## InGaZnO4 in the amorphous state, In atom (bonded to 6 O; 3.93 Å from the defect) at an O vacancy (charge +2; the missing O was bonded to 2 In and 1 Ga; nearest metals In at 2.3 Å, In at 2.5 Å, Ga at 3.0 Å, In at 3.2 Å and Ga at 3.4 Å)
LAK on r2SCAN geometries results
remark: such values missed their lab check, which had only other elements; a learned potential made the glass
¹¹⁵In NMR quadrupolar coupling parameter C_Q: 184 MHz